{"formula": "sinoite (disilicon dinitride oxide)", "case": "F(O)–F(O) complex, charge state -1, total spin 1/2, point group approx. Cs", "xc": "PBEsol on HSE06 geometries", "remark": "this charge is never the stable one", "total fluorine spin population [electrons]": 0.17, "total nitrogen spin population [electrons]": 0.22, "total oxygen spin population [electrons]": 0.01, "total silicon spin population [electrons]": 0.59}
{"formula": "wurtzite gallium mononitride", "case": "F(i)–Mn(Ga) complex, charge state +2, total spin 1/2, point group approx. Cs", "xc": "r²SCAN on HSE06 geometries", "remark": "may be spin-contaminated", "total fluorine spin population [electrons]": -0.04, "total gallium spin population [electrons]": 0.05, "total manganese spin population [electrons]": 1.32, "total nitrogen spin population [electrons]": -0.34}
{"formula": "monoclinic zirconium oxide", "case": "Si(Zr)–F(O) complex, q = 0, S = 1/2, 4-fold coordinated O site with a mean Zr–O distance of 2.21 Å, approximate C1 symmetry", "xc": "DD-PBE0 on HSE06 geometries", "remark": "this charge is never the stable one", "total fluorine spin population [electrons]": 0.05, "total oxygen spin population [electrons]": 0.30, "total silicon spin population [electrons]": 0.61, "total zirconium spin population [electrons]": 0.04}
{"formula": "bixbyite yttrium(III) oxide", "case": "Hf(Y)–F(O) complex, q = -1, S = 1/2, 6-fold coordinated Y site with a mean O–Y distance of 2.28 Å, approximate C1 symmetry", "xc": "DD-PBE0 on HSE06 geometries", "total fluorine spin population [electrons]": 0.00, "total hafnium spin population [electrons]": 0.00, "total oxygen spin population [electrons]": 0.37, "total yttrium spin population [electrons]": 0.62}